Compound; Case; Functional; Remark; Result
gaseous HfF4(CO); name: carbonyltetrafluorohafnium; CCSD(T)//ωB97X-D3(BJ); "not checked against measurements; DFT may falsely share the charge between the ion's pieces"; ionization energy (adiabatic, cation in loosely held pieces) 12.49 eV
gaseous BCl(NC4H8); name: chloro(pyrrolidino)boron; ωB97M-V//ωB97X-D3(BJ); not checked against measurements; adiabatic ionization energy 6.08 eV
gaseous Cu(acac)(thf); name: (acetylacetonato)(tetrahydrofuran)copper; PBE0-D3(BJ)//ωB97X-D3(BJ); not checked against measurements; adiabatic ionization energy 6.13 eV
gaseous CuF(hfac); name: fluoro(hexafluoroacetylacetonato)copper; ωB97M-V//ωB97X-D3(BJ); "not checked against measurements; a ground state's spin is unsure"; adiabatic ionization energy 10.10 eV